Calculated properties

- clean (100) surface of TiN, reaction [C4H7O2]* + MoO2Cl2 → Cl* + [C4H7O2]MoO2Cl* at a full inhibitor layer of butanoic acid (bound by nPrCOOH → C4H7O2* + ½ H2; 5.6 per nm²), less one molecule per cell,, 1.78 nm² cell, gas at 10 Pa: transition-state theory on rev-vdW-DF2//r2SCAN+rVV10 (remark: not checked against measurements; from a constrained structure, not a true saddle; no saddle was found; the adsorbed precursor is ionized, so this holds only at about one per cell; with estimated vibrations) log10(forward TOF / s⁻¹) at 400 °C, without the back reaction 1.6
- bare Cu(111) surface, reaction Hf(OiPr)4 → C12H27HfO4* + H* (by C-H scission; Hf(OiPr)4 = tetraisopropoxohafnium) at a full inhibitor layer of acetic acid (bound by AcOH → C2H3O2* + ½ H2; 6.7 per nm²), less one molecule per cell,, 1.48 nm² cell: optB88-vdW//r2SCAN+rVV10 (remark: not checked against measurements; the inhibitors move aside, over an unknown barrier) transition-state energy referenced to the reactants at infinite separation -0.20 eV, transition-state energy relative to the adsorbed state 0.93 eV, ETS(inhibited) − ETS(uninhibited), each at its best site 0.49 eV, reaction energy before product desorption, relative to the separated reactants -0.81 eV
- bare W(110) surface, reaction [C6H5FN]* + MoCl5 → Cl* + [C6H5FN]MoCl4* at a full inhibitor layer of FC6H4NH2 (bound by FC6H4NH2 → C6H5NF* + ½ H2; 2.7 per nm²), 1.48 nm² cell, gas at 10 Pa: transition-state theory on rev-vdW-DF2//r2SCAN+rVV10 (remark: not checked against measurements; each molecule is taken to wait as the bound ion; from a constrained structure, not a true saddle; with estimated vibrations) log10 of the back-reaction rate constant in s⁻¹ at 400 °C 4.3
- a-HfO2 with an OH site density of 6.7 sites/nm², diethylzinc adsorbed on a full inhibitor layer of butanethiol (bound by BuSH + OH* → C4H9S* + H2O; 3.3 per nm²), 1.19 nm² cell: transition-state theory on HSE06-D3(BJ)//r2SCAN+rVV10 (remark: not checked against measurements; one patch of a glass that a learned potential made; with estimated vibrations) kB T² d ln k_des/dT for molecular desorption at 250 °C 0.67 eV, log10 of the molecular desorption rate constant in s⁻¹ at 150 °C 10.4, log10 of the molecular desorption rate constant in s⁻¹ at 250 °C 11.9, log10 of the molecular desorption rate constant in s⁻¹ at 350 °C 12.9